Crystal  Space group  Case  experimental value  Theory  Result
trigonal Ta4CP2N  P-3m1, no. 164  in the V4CP2N lattice  -  DFT (PBEsol)  density of states within about 0.2 eV of the Fermi level 0.344 states/eV per atom
orthorhombic CsBrF2  Pnnm, no. 58  (010) in-plane biaxial strain of +0.5%  -  G0W0+BSE  binding energy of the lowest direct exciton 3.878 eV; energy of the lowest bright exciton 6.165 eV; refractive index at 589 nm with excitons 1.516
rhombohedral Ta-Co-Ir compound Ta2CoIr3  R-3m, no. 166  -  -  MS-PBEl  formation energy -0.3 eV per atom
monoclinic AgGaSe2O8  C2/m, no. 12  (001) in-plane biaxial strain of -3%  -  hybrid DFT (HSE06)  calculated band gap 3.5 eV
monoclinic Ta-V-Cr-Co compound Ta2VCrCo2  C2/m, no. 12  -  -  hybrid DFT (HSE06)  volume 13 Å³ per atom
tetragonal La-Pt-Zn compound LaPt4Zn2  I4/mmm, no. 139  -  -  AM05  density of states within about 0.2 eV of the Fermi level 0.493 states/eV per atom
MgSiO3  C2/m  -  MgSiO3 (perovskite): bulk modulus 253 GPa (single-crystal and polycrystalline samples, Brillouin scattering)  DFT (r2SCAN)  bulk modulus 145 GPa
rhombohedral Ge2SSe  R-3m, no. 166  -  -  SCAN+rVV10  formation energy -0.2 eV per atom